Computed values

HSE06+D3(BJ) + transition-state theory with a kT/h prefactor run on V_O defect in the vicinity of the interface between a-Al2O3 and the (001) surface of SnO, 7.6 Å into the SnO from interface 1, total charge +1, reaction: H in the O vacancy → the vacancy + H on a nearby anion (remark: one path at one site in one model; not checked against measurements) finished: lg(kf/s⁻¹), ZPE-corrected, at 125 °C = -8.3, lg(kf/s⁻¹), ZPE-corrected, at 400 °C = 0.6, log10(k_rev/s⁻¹) with zero-point energy correction at 125 °C = 6.3, log10(k_rev/s⁻¹) with zero-point energy correction at 400 °C = 9.2
RPBE + transition-state theory with a kT/h prefactor run on O vacancy close to the GaN(1-100)/SiO2 interface, 0.7 Å into the amorphous SiO2 from interface 1, total charge 0, reaction: the O vacancy + H2 → 2 H on its cations (remark: one path at one site in one model; an end point may not be fully relaxed; more than one step, with one saddle converged; not checked against measurements) finished: lg(kf/s⁻¹), ZPE-corrected, at 125 °C = -7.5, lg(kf/s⁻¹), ZPE-corrected, at 400 °C = 1.0